First-principles data

Compound & Symmetry & Theory & Formation energy [eV/atom] \\
\hline
Ta3Te2Se4 & Cm & rVV10 & -0.57 \\
Cu5Au3In & Imm2 & DFT-r2SCAN & -0.04 \\